Simulation summary

At the DFT-r2SCAN level, BaMg2O3 (Immm) (at 4 GPa) shows a lowest optical phonon at the zone centre (negative if imaginary) of 121.3 cm⁻¹, a mean electronic relative permittivity of 3.549 and a long-wavelength refractive index (mean over directions) of 1.884.